Simulation summary

With r2SCAN, we obtain for Ni2RuZn in P4/mmm a mean Bader basin volume (Ni) of 11.2 Å³, a mean Bader basin volume (Ru) of 13.8 Å³ and a mean Bader basin volume (Zn) of 11.3 Å³. With r2SCAN+rVV10, we obtain for K2TeSe3 in P21/c a mean Bader basin volume (K) of 22.1 Å³, a mean Bader basin volume (Te) of 31.6 Å³ and a mean Bader basin volume (Se) of 43.6 Å³.